Calculated properties

formula, space group, system, method, remark, result
L12 Pt3Sn, -, "(111)-oriented surface, 9.3 Å film", WC, -, DOS near E_F (about ±0.2 eV) 0.838 states/eV per atom
RuIrCo3, Imm2, "(010) surface, 7.1 Å film", GGA-PBEsol, -, DOS near E_F (about ±0.2 eV) 1.562 states/eV per atom; degree of spin polarisation around E_F -18.88 %; largest local spin magnetic moment μ_spin 1.454 Bohr magnetons
CrIr, P4/mmm, "(101)-oriented surface, 6.4 Å film", vdW-DF, doubtful, DOS near E_F (about ±0.2 eV) 1.162 states/eV per atom; degree of spin polarisation around E_F -7.90 %; largest local spin magnetic moment μ_spin 1.762 Bohr magnetons
Ti3VFe4, P4/mmm, "(110)-oriented surface, 8.2 Å film", GGA-PBEsol, -, DOS near E_F (about ±0.2 eV) 0.861 states/eV per atom; degree of spin polarisation around E_F -5.79 %
Ru4NiAl5, P4/mmm, "(101) surface, 11.7 Å film", DFT-LDA, -, DOS near E_F (about ±0.2 eV) 0.728 states/eV per atom
CrNiP, Pnma, "(010) surface, 7.0 Å film", GGA-PBEsol, not the ground state, DOS near E_F (about ±0.2 eV) 0.780 states/eV per atom; degree of spin polarisation around E_F 15.17 %; largest local spin magnetic moment μ_spin 2.851 Bohr magnetons
Pd5AuIn6, P2/m, "(001)-oriented surface, 7.0 Å film", GGA-PBEsol, doubtful, DOS near E_F (about ±0.2 eV) 0.522 states/eV per atom
Hf2MoPd, Fm-3m, "(110)-oriented surface, 11.5 Å film", DFT-LDA, -, DOS near E_F (about ±0.2 eV) 0.751 states/eV per atom
BaAg2Zn2, I4/mmm, "(100)-oriented surface, 9.4 Å film", r²SCAN+SOC, -, DOS near E_F (about ±0.2 eV) 0.434 states/eV per atom
V3Mo8, C2/m, "(100)-oriented surface, 4.7 Å film", r²SCAN, -, DOS near E_F (about ±0.2 eV) 0.957 states/eV per atom
Mg2Y3Au2AgIn, Amm2, "(110) surface, 3.8 Å film", r²SCAN+D3(BJ)-ATM+SOC, -, DOS near E_F (about ±0.2 eV) 0.978 states/eV per atom
La2SbSe, R-3m, "(11-20)-oriented surface, 6.6 Å film", r²SCAN+SOC, -, DOS near E_F (about ±0.2 eV) 0.425 states/eV per atom